Simulation summary

LDA run on ordered Zr0.5Ti0.5Se2 (P2/m) finished: near-Fermi-level density of states (DOS, window half-width ≈ 0.2 eV) = 0.256 states/eV per atom
BEEF-vdW run on GaCoRuTi (F-43m) finished: near-Fermi-level density of states (DOS, window half-width ≈ 0.2 eV) = 0.151 states/eV per atom, average electron speed at the Fermi level = 2.858 10⁵ m/s
r2SCAN run on Pd2Nb3 (I4/mmm), (001) biaxial strain, ε∥ = +3%, ε⊥ = 0 finished: near-Fermi-level density of states (DOS, window half-width ≈ 0.2 eV) = 0.848 states/eV per atom, energy difference ΔE with respect to the unstrained lattice = 39.58 meV/atom, half-trace of the in-plane stress tensor (compression negative) = 11.77 GPa
LDA run on CuMgSi (P4/nmm) finished: near-Fermi-level density of states (DOS, window half-width ≈ 0.2 eV) = 0.275 states/eV per atom
HSE06 run on zinc-blende CoN finished: near-Fermi-level density of states (DOS, window half-width ≈ 0.2 eV) = 0.590 states/eV per atom, average electron speed at the Fermi level = 5.904 10⁵ m/s
revTPSS run on NiPtS4 (C2/m) finished: near-Fermi-level density of states (DOS, window half-width ≈ 0.2 eV) = 0.307 states/eV per atom
HSE06 run on InCu5P (P4/mmm) finished: near-Fermi-level density of states (DOS, window half-width ≈ 0.2 eV) = 0.221 states/eV per atom
GAM run on Sc3CoAl3Sn2 (P-62m) finished: near-Fermi-level density of states (DOS, window half-width ≈ 0.2 eV) = 0.421 states/eV per atom
HSE06 run on TaVC (P21/m), with the lattice vectors of TiTaC finished: near-Fermi-level density of states (DOS, window half-width ≈ 0.2 eV) = 0.269 states/eV per atom
PBEsol run on TiCuPt (P63/mmc), on the lattice of TiIrPt finished: near-Fermi-level density of states (DOS, window half-width ≈ 0.2 eV) = 0.783 states/eV per atom, unscreened plasma energy averaged over polarisation directions = 4.892 eV, bare in-plane plasma frequency ωp,ab = 4.015 eV, c-axis unscreened plasma energy = 6.289 eV, direction-averaged resistivity scaling figure of merit (ρ0λ) = 8.954 10⁻¹⁶ Ω m², basal-plane ρλ = 12.63 10⁻¹⁶ Ω m²
optB86b-vdW run on SrSbAs (Cmcm), on the lattice of SrBiAs (remark: doubtful) finished: near-Fermi-level density of states (DOS, window half-width ≈ 0.2 eV) = 0.329 states/eV per atom
PBEsol run on ordered W0.5Mo0.5Ge0.5Si1.5 (Amm2) finished: near-Fermi-level density of states (DOS, window half-width ≈ 0.2 eV) = 0.104 states/eV per atom, Hill shear modulus = 184.0 GPa, Hill Young's modulus EH = 429.7 GPa, unscreened plasma energy averaged over polarisation directions = 2.530 eV, direction-averaged resistivity scaling figure of merit (ρ0λ) = 50.20 10⁻¹⁶ Ω m², Poisson's ratio (Hill) = 0.168
r2SCAN run on ordered Ge0.5Si1.5C3 (Cm), pressurized to 5 GPa finished: near-Fermi-level density of states (DOS, window half-width ≈ 0.2 eV) = 0.140 states/eV per atom
LAK run on TiTaAlC (P-6m2) finished: near-Fermi-level density of states (DOS, window half-width ≈ 0.2 eV) = 0.333 states/eV per atom
HSE06 run on ZnCoRhNb (I-4m2), pressurized to 20 GPa finished: near-Fermi-level density of states (DOS, window half-width ≈ 0.2 eV) = 0.268 states/eV per atom, average electron speed at the Fermi level = 6.740 10⁵ m/s
WC run on CdInIr2 (P4/mmm) finished: near-Fermi-level density of states (DOS, window half-width ≈ 0.2 eV) = 0.292 states/eV per atom, average electron speed at the Fermi level = 7.915 10⁵ m/s
rVV10 run on MoZrSe3Te (P3m1) finished: near-Fermi-level density of states (DOS, window half-width ≈ 0.2 eV) = 0.381 states/eV per atom
r2SCAN run on Zn8Al (I4/mmm) finished: near-Fermi-level density of states (DOS, window half-width ≈ 0.2 eV) = 0.272 states/eV per atom
N12 run on Rh3Ag (Cmmm) finished: near-Fermi-level density of states (DOS, window half-width ≈ 0.2 eV) = 1.779 states/eV per atom, average electron speed at the Fermi level = 2.920 10⁵ m/s
PBEsol run on ordered In0.5Ga0.5P0.5Sb0.5 (R3m), uniaxially strained by +1.2% along [0001] finished: near-Fermi-level density of states (DOS, window half-width ≈ 0.2 eV) = 0.088 states/eV per atom, energy difference ΔE with respect to the unstrained lattice = 1.176 meV/atom, tension-positive uniaxial stress = 1.136 GPa
r2SCAN+SOC run on Al4Cu3Ru (Cmmm) finished: near-Fermi-level density of states (DOS, window half-width ≈ 0.2 eV) = 0.314 states/eV per atom
HSE12s run on SnRe3Ge2 (P6/mmm) (remark: doubtful) finished: near-Fermi-level density of states (DOS, window half-width ≈ 0.2 eV) = 0.638 states/eV per atom
HSE06 run on Cr2FeS4 (C2/m), ε_biax = -0.8% in the (001) plane finished: near-Fermi-level density of states (DOS, window half-width ≈ 0.2 eV) = 0.208 states/eV per atom, energy difference ΔE with respect to the unstrained lattice = 1.178 meV/atom, half-trace of the in-plane stress tensor (compression negative) = -1.872 GPa
mBEEF run on ordered Hf0.5Ti0.5Au (P4mm), pressurized to 10 GPa finished: near-Fermi-level density of states (DOS, window half-width ≈ 0.2 eV) = 0.464 states/eV per atom, average electron speed at the Fermi level = 4.750 10⁵ m/s